HSE06 predicts that O-vacancy defect in a-In-Ga-Zn-O of metal composition In:Ga:Zn = 4:1:1 (atomic) (EF = E_CBM, μ = ½E(O₂)) (remark: a learned potential made the glass; not checked against measurements; some of its traps are shallow in r2SCAN, and may ionise in a larger cell) has a site-to-site standard deviation of the formation energy in charge state 0 of 0.28 eV.